Simulation summary

With r2SCAN, we obtain for Nb2MoCo in P4/mmm a density of states at the Fermi level of 0.58 per eV per atom. Calculations on Ir3Zn2Ga2 in R-3m with r2SCAN yield a density of states at the Fermi level of 0.42 per eV per atom.